## lime (CaO)
r²SCAN+rVV10 results
formation energy: -3.28 eV per atom
expt.: formation enthalpy = -635.1 kJ/mol (cubic, 298 K)